DFT results

Calculations on the LaOCl (001) [P4/nmm]/GaAs (100) [F-43m] interface with r²SCAN+rVV10 yield a separation work of 0.490 J m⁻², a minimum interfacial distance of 2.82 Å and an interface dipole (ID) of -0.114 eV. Calculations on the HfC (100) [Fm-3m]/RbPrSe2 (10-14) [R-3m] interface with r²SCAN+rVV10 (remark: this method failed a lab check: work of separation) yield a separation work of 0.715 J m⁻². With r²SCAN+rVV10 with HSE06 band edges, we obtain for 1L-Mo0.75W0.25Se2/1L-ZrSe2 (remark: this method failed a lab check: barrier for holes) a valence band offset of ZrSe2 with respect to Mo0.75W0.25Se2 of -0.400 eV. With r²SCAN+rVV10, we obtain for Cr (110) on a Sr-terminated SrHfO3 (101) substrate (remark: this method failed a lab check: a work of adhesion's change between two substrates) an ideal work of separation (W_sep) of 1.75 J m⁻², a work of adhesion (capped at twice the metal surface energy) of 1.75 J m⁻² and a wetting angle of 116 deg. Calculations on the RbLuS2 (0001) [R-3m]/Ag3PS4 (100) [Pmn2_1] interface with r²SCAN+rVV10 yield a separation work of 0.264 J m⁻², a minimum interfacial distance of 3.24 Å and an interface dipole (ID) of -2.20 eV. With r²SCAN+rVV10, we obtain for the La4Ti3O12 (0001) [R-3]/SnO2 (101) [P4_2/mnm] interface a separation work of 1.25 J m⁻², a minimum interfacial distance of 2.05 Å and an interface dipole (ID) of -1.55 eV. Calculations on the As2Se3 (010) [P2_1/c]/SrSiO3 (11-1) [C2/c] interface with r²SCAN+rVV10 yield a separation work of 0.286 J m⁻², a minimum interfacial distance of 2.12 Å and an interface dipole (ID) of 0.240 eV. With r2SCAN meta-GGA, we obtain for Y3ZrN4 (space group Cmmm) (remark: the crystal is unstable) an energy liberated by reaction with solid Al of 0.42 eV per Al atom.